DFT results

1. trigonal PbCuI3 in P3m1: r2SCAN+rVV10 density 6.11 g/cm³, energy above competing phases 51 meV/atom, cohesive energy 2.78 eV/atom
2. monoclinic gallium antimonate in P2/c: HSE06 hybrid DFT computed band gap 3.31 eV
3. K2GeF6:Mn4+ (P = 8 GPa): embedded-cluster CASCI(3,5) on r2SCAN orbitals ²E level 1.797 eV, Stokes shift of ⁴T2 0.369 eV, emission energy 1.797 eV
4. cation-first MgCdSe2/In4PAs3 interface with In4PAs3 under +1% strain: PBE (remark: positive if it keeps its carrier in the second material) valence band offset 1.28 eV